## BaMgC2N4 in R-3m
PET-OMat-S (machine-learned potential) results
elastic constant C11: 43.62 GPa
elastic constant C12: 46.76 GPa
elastic constant C13: 45.45 GPa
elastic constant C33: 198.9 GPa
elastic constant C44: 8.26 GPa

## ordered Zn0.375Hg0.625S in Pm, no. 6
Stillinger-Weber (force field) results
lowest optical phonon at the zone centre (negative if imaginary): 36.87 cm⁻¹

## Cs2SiF6 in Fm-3m, no. 225, +2% (111) biaxial strain
evGW0@PBEsol results
calculated band gap: 11.37 eV

## Mg3MnO4 in Pmmm, no. 47
optB86b-vdW results
remark: doubtful: it includes the strain energy of another functional's geometry
formation energy: -2.58 eV per atom

## HfSn2PtS8 in P3m1, +1.2% biaxial strain in the (0001) plane
rev-vdW-DF2 results
median energy of the optical transitions: 3.869 eV
energy relative to the unstrained cell: 3.031 meV/atom
mean in-plane stress, positive in tension: 1.907 GPa

## Mg2NaAlSe4 in I-42m, no. 121
HSE results
calculated smallest direct gap: 3.573 eV

## Zr4S5Te3 in Pm, on the lattice of Pt4S5Te3
vdW-DF-C09 results
remark: doubtful: a control may not isolate what it is meant to, or may not be quite as described
density of states within about 0.4 eV of the Fermi level: 0.258 states/eV per atom

## LuHfNO2 in Imma, no. 74
r²SCAN results
hole mass (harmonic mean over directions): 0.421 m_e
median energy of the optical transitions: 7.206 eV

## ordered TiNi2In0.5Ga0.5 in P4/mmm, no. 123
HSE results
remark: doubtful: it relaxed to a cell whose proportions differ from the given one's by over 8%
formation energy: -0.31 eV per atom

## LiNbO3-type ZnSnO3, uniaxial [1-100] strain of +3.6%
GGA-PBEsol results
mean electron effective mass: 0.18 electron masses

## WC-type ZrTe
PET-OMAD-S (machine-learned potential) results
elastic constant C44: 103.3 GPa
Poisson's ratio (Hill average): 0.235
longitudinal speed of sound in a polycrystal: 4.886 km/s
transverse speed of sound in a polycrystal: 2.877 km/s
elastic Debye temperature: 331.9 K

## Sc6Ru3Pd2 in Immm, no. 71
HSE results
density of states within about 0.4 eV of the Fermi level: 0.406 states/eV per atom

## Ta2Re in I4/mmm, no. 139
SevenNet-0 (machine-learned potential) results
shear modulus (Hill average): 34.29 GPa
Young's modulus (Hill average): 97.86 GPa
elastic constant C11: 270.3 GPa
elastic constant C12: 231.2 GPa
elastic constant C13: 207.3 GPa
elastic constant C33: 222.8 GPa

## Ti4CrMoCo2 in P4/mmm, no. 123
LAK results
net magnetic moment: 0.43 μB per atom

## LaCuCdAs2 in P3m1, no. 156
vdW-DF2 results
shear modulus (Hill average): 21.93 GPa
Young's modulus (Hill average): 56.73 GPa
elastic constant C11: 98.67 GPa
elastic constant C12: 26.02 GPa
elastic constant C13: 24.24 GPa

## Sc2TaCo in Imm2, no. 44, +1% (010) biaxial strain
DFT-LDA results
density of states within about 0.2 eV of the Fermi level: 1.026 states/eV per atom
mean Fermi velocity: 2.378 10⁵ m/s